Calculated properties

Q: What does r2SCAN+rVV10 give for Ag2Ga2SeS3 (C2)?
A: The phonon thermal conductivity κ_ph in the direction where it is highest, from the Boltzmann equation with r2SCAN at 300 K is 0.69 W/(m·K).

Task: estimate the r2SCAN+rVV10 result for MgCd3Se4 (P-43m) (temperature: 300).
Answer: phonon thermal conductivity κ_ph in the direction where it is highest, from the Boltzmann equation with r2SCAN at 300 K 4.76 W/(m·K), average lattice thermal conductivity κ_L at 300 K without isotope scattering (Boltzmann transport equation, r2SCAN) 4.82 W/(m·K), four-phonon scattering rate of heat-carrying phonons normalized to their total rate at 300 K (Boltzmann equation, r2SCAN functional) 25.0 %, Λ at κ_cum/κ_L = 0.5 (r2SCAN phonon BTE, 300 K) 105.9 nm, a-axis lattice thermal conductivity at 300 K (r2SCAN, phonon BTE) 4.76 W/(m·K) and lattice thermal conductivity along the b axis at 300 K (BTE, r2SCAN) 4.76 W/(m·K)

Q: What does r2SCAN meta-GGA give for Zn2TeS (I-42d) (temperature: 300)?
A: The phonon thermal conductivity κ_ph in the direction where it is highest, from the Boltzmann equation with r2SCAN at 300 K is 14.60 W/(m·K), the average lattice thermal conductivity κ_L at 300 K without isotope scattering (Boltzmann transport equation, r2SCAN) is 15.27 W/(m·K), the four-phonon scattering rate of heat-carrying phonons normalized to their total rate at 300 K (Boltzmann equation, r2SCAN functional) is 18.8 %, the Λ at κ_cum/κ_L = 0.5 (r2SCAN phonon BTE, 300 K) is 221.3 nm, the a-axis lattice thermal conductivity at 300 K (r2SCAN, phonon BTE) is 14.18 W/(m·K) and the lattice thermal conductivity along the b axis at 300 K (BTE, r2SCAN) is 14.18 W/(m·K).

Q: What does r2SCAN meta-GGA give for BeSiSb2 (I-42d)?
A: The phonon thermal conductivity κ_ph in the direction where it is highest, from the Boltzmann equation with r2SCAN at 300 K is 82.67 W/(m·K).

Task: estimate the r2SCAN meta-GGA result for Cu2ZrSe3 (C2/m).
Answer: phonon thermal conductivity κ_ph in the direction where it is highest, from the Boltzmann equation with r2SCAN at 300 K 1.77 W/(m·K)

Task: estimate the r2SCAN meta-GGA result for Cd3BeTe4 (P-43m).
Answer: phonon thermal conductivity κ_ph in the direction where it is highest, from the Boltzmann equation with r2SCAN at 300 K 4.71 W/(m·K) and r2SCAN gain in phonon thermal conductivity at 300 K with all elements monoisotopic 2.38 %

Q: What does r2SCAN+rVV10 give for RbAgHfTe3 (P21/m)?
A: The phonon thermal conductivity κ_ph in the direction where it is highest, from the Boltzmann equation with r2SCAN at 300 K is 1.63 W/(m·K).

Task: estimate the r2SCAN meta-GGA result for YAG (Y3Al5O12) (Ia-3d).
Answer: phonon thermal conductivity κ_ph in the direction where it is highest, from the Boltzmann equation with r2SCAN at 300 K 9.63 W/(m·K)

Q: What does r2SCAN meta-GGA give for Cd2ZnSe2S (Imm2) (temperature: 300)?
A: The phonon thermal conductivity κ_ph in the direction where it is highest, from the Boltzmann equation with r2SCAN at 300 K is 6.78 W/(m·K), the average lattice thermal conductivity κ_L at 300 K without isotope scattering (Boltzmann transport equation, r2SCAN) is 6.62 W/(m·K), the four-phonon scattering rate of heat-carrying phonons normalized to their total rate at 300 K (Boltzmann equation, r2SCAN functional) is 21.6 %, the Λ at κ_cum/κ_L = 0.5 (r2SCAN phonon BTE, 300 K) is 190.4 nm, the a-axis lattice thermal conductivity at 300 K (r2SCAN, phonon BTE) is 6.78 W/(m·K) and the lattice thermal conductivity along the b axis at 300 K (BTE, r2SCAN) is 6.09 W/(m·K).

Task: estimate the r2SCAN meta-GGA result for Be2PbGeAs4 (I-4).
Answer: phonon thermal conductivity κ_ph in the direction where it is highest, from the Boltzmann equation with r2SCAN at 300 K 20.68 W/(m·K)

Q: What does r2SCAN meta-GGA give for YSc2N3 (P-3m1)?
A: The phonon thermal conductivity κ_ph in the direction where it is highest, from the Boltzmann equation with r2SCAN at 300 K is 16.38 W/(m·K).

Task: estimate the r2SCAN+rVV10 result for MgCdBe2Se4 (I-42m).
Answer: phonon thermal conductivity κ_ph in the direction where it is highest, from the Boltzmann equation with r2SCAN at 300 K 10.09 W/(m·K)

Task: estimate the r2SCAN+rVV10 result for LaGaTe2 (Cmcm) (temperature: 300) (remark: without scattering by electrons; metallic, and in good metals electrons carry most of the heat; the lattice part leaves out scattering by electrons, so may be too high).
Answer: phonon thermal conductivity κ_ph in the direction where it is highest, from the Boltzmann equation with r2SCAN at 300 K 6.09 W/(m·K), average lattice thermal conductivity κ_L at 300 K without isotope scattering (Boltzmann transport equation, r2SCAN) 4.13 W/(m·K), a-axis lattice thermal conductivity at 300 K (r2SCAN, phonon BTE) 4.13 W/(m·K), lattice thermal conductivity along the b axis at 300 K (BTE, r2SCAN) 1.99 W/(m·K) and c-axis phonon thermal conductivity κ_ph at T = 300 K (Boltzmann transport equation, r²SCAN meta-GGA) 6.09 W/(m·K)

Task: estimate the r2SCAN meta-GGA result for Ag2MgMnO4 (P2/c) (temperature: 300) (remark: without scattering by spins).
Answer: phonon thermal conductivity κ_ph in the direction where it is highest, from the Boltzmann equation with r2SCAN at 300 K 29.52 W/(m·K), average lattice thermal conductivity κ_L at 300 K without isotope scattering (Boltzmann transport equation, r2SCAN) 20.66 W/(m·K), a-axis lattice thermal conductivity at 300 K (r2SCAN, phonon BTE) 28.73 W/(m·K), lattice thermal conductivity along the b axis at 300 K (BTE, r2SCAN) 13.54 W/(m·K) and c-axis phonon thermal conductivity κ_ph at T = 300 K (Boltzmann transport equation, r²SCAN meta-GGA) 17.84 W/(m·K)

Task: estimate the r2SCAN meta-GGA result for hexagonal perovskite Ba5Ta4O15.
Answer: phonon thermal conductivity κ_ph in the direction where it is highest, from the Boltzmann equation with r2SCAN at 300 K 3.80 W/(m·K)

Task: estimate the r2SCAN meta-GGA result for SrCaGe (Pnma).
Answer: phonon thermal conductivity κ_ph in the direction where it is highest, from the Boltzmann equation with r2SCAN at 300 K 1.89 W/(m·K) and r2SCAN gain in phonon thermal conductivity at 300 K with all elements monoisotopic 1.7 %